| formula | space group | system | method | remark | result |
|---|---|---|---|---|---|
| PtNiCu3 | C2, monoclinic | Fe substitutional on Ni, 1 out of 7 | PET-OMat-S (machine-learned potential) | - | substitutional energy 0.16 eV |
| Sr2La4Sn3O2 | I4/mmm | (101) surface, 9.7 Å film | r²SCAN | - | E_vac − E_VBM 2.49 eV |
| Ca3PdZn8 | C2/m | - | r2SCAN+D3(BJ)-ATM | - | calculated bandgap 0.00 eV |
| PtAg3(311) surface | Pm-3m, cubic | d_slab = 4.8 Å | HSE03 | doubtful: it includes the strain energy of another functional's geometry | surface formation energy 1.09 J/m² |